CaNi2Sn3 (space group C2/m) | DFT (r2SCAN) | formation energy per atom -0.29 eV atom⁻¹
C7H3NO5W (space group P2_1/c, no. 14) | r2SCAN+rVV10 | formation energy per atom -0.47 eV atom⁻¹
SrTiPt (space group P4/nmm, no. 129) | DFT (r2SCAN) | formation energy per atom -0.72 eV atom⁻¹
SrCaSn (space group P2_1/m, no. 11) | DFT (r2SCAN) | formation energy per atom -0.79 eV atom⁻¹
Ca7Sn2GeN2 (space group Cmmm, no. 65) | DFT (r2SCAN) | formation energy per atom -0.93 eV atom⁻¹
Ag2PbPuBr8 (space group P-1, no. 2) | r2SCAN+rVV10 | formation energy per atom -1.04 eV atom⁻¹
Cs5Au4Br (space group Immm, no. 71) | DFT (r2SCAN) | formation energy per atom -0.65 eV atom⁻¹
Li2EuGeO2S2 (space group C2) | DFT (r2SCAN) | formation energy per atom -1.87 eV atom⁻¹